compound, method, remark, "reaction energy E_rxn, non-interacting separate adsorbates [eV]"
reaction ScCp2Cl* + H* → ScCpCl* + CpH* on Al/Sc-terminated Al3Sc(111), RPBE//rev-vdW-DF2, this method puts whole depositions too far uphill, 0.28
bond-breaking step that turns adsorbed C2H5 into adsorbed C2H4 plus hydrogen adatom on Al/Rh-terminated RhAl(110), optB88-vdW//rev-vdW-DF2, not checked against measurements, -0.40